Within HSE06@PBE, KAgO (I4/mmm) is found to have a calculated minimum vertical band gap of 2.906 eV.

A sheet of O2 Pb1 Sn1 (uniaxial ΔL/L_0 = +1% along the in-plane direction orthogonal to a shortest lattice vector) was studied in MS2, where its reciprocal of the direction-averaged inverse hole effective mass equals 4.015 m0.

Br6 Cs2 Pb1 Sn1 (P4/mmm, #123) was studied in PET-OMAD-S (machine-learned potential), where its formation enthalpy equals -1.36 eV per atom.

Al1 In2 Sb3 (I-4m2, #119) was studied in PET-OMat-S (machine-learned potential), where its formation enthalpy equals -0.11 eV per atom.